When a sheet of lead oxide PbO (uniaxially strained in-plane by +2.4%, normal to a shortest lattice vector) is calculated with GLLB-SC, the mean electron effective mass is 0.45 m_e.
When defect chalcopyrite ZnGa2S4 in I-4 (-2% biaxial strain in the (001) plane) is calculated with SCAN, the mean electron effective mass is 0.25 m_e.
We ran GGA-PBEsol on O6 Si1 Sn2 Zr1 in Amm2, #38 (with the lattice vectors of Ge2ZrSiO6) and found that its mean electron effective mass is 0.35 m_e.
When ordered Ge1.5Si1.5N4 in Pm, #6 ([100]–[010] shear strain: +3%) is calculated with GGA-PBE, the mean electron effective mass is 0.40 m_e.
We ran PBE+D3 on ordered ZnGe0.5Si0.5N2 in Pc, #7 (ε_biax = +0.75% in the (001) plane) and found that its mean electron effective mass is 0.26 m_e.
When the cesium silver oxide CsAgO in I4/mmm, #139 is calculated with LDA, the mean electron effective mass is 0.39 m_e.
When ordered AlP0.4As0.6 in R3m, #160 (ε_biax = +1% in the (0001) plane) is calculated with PBE+D3(BJ), the mean electron effective mass is 0.35 m_e.
We ran GGA-PBEsol on ordered Sc0.75In0.25N in R-3m, #166 (+3.6% [1-100] uniaxial strain, lateral dimensions fixed) (remark: doubtful) and found that its mean electron effective mass is 0.42 m_e.
We ran r²SCAN on quartz (SiO2) in P3_221, #154 (remark: doubtful: the differences between the cells may be largely numerical noise or rounding) and found that its mean electron effective mass is 0.49 m_e. Measurements on SiO2 (amorphous) find an electron mass of 0.5 m_e (film, tunnelling effective mass, thermally grown thin oxide, Fowler-Nordheim tunnelling).
We ran GGA-PBEsol on ordered InGa0.5Al0.5S3 in P-6m2, #187 and found that its mean electron effective mass is 0.09 m_e.
When Pb2BiTaO6 in Pmm2 is calculated with GGA-PBE, the mean electron effective mass is 0.54 m_e.
When the bismuth selenide Bi2Se3 in Pnma, #62 is calculated with PBE+D3(BJ), the mean electron effective mass is 0.26 m_e. As measured, Bi2Se3 (R-3m) has an electron mass of 0.155 m_e.
We ran GGA-PBE on ZnSiN2 in P21/c and found that its mean electron effective mass is 0.32 m_e.
When the cesium niobium oxide Cs3NbO8 in I-42m, #121 is calculated with r2SCAN+D3(BJ), the mean electron effective mass is 2.06 m_e.
When ordered Si0.5Ge2.5N4 in Pm, #6 (uniaxial strain ∥ [010]: +2.4%) is calculated with GGA-PBE, the mean electron effective mass is 0.27 m_e.
When HgZnSe2 in P3m1 is calculated with LAK, the mean electron effective mass is 0.05 m_e.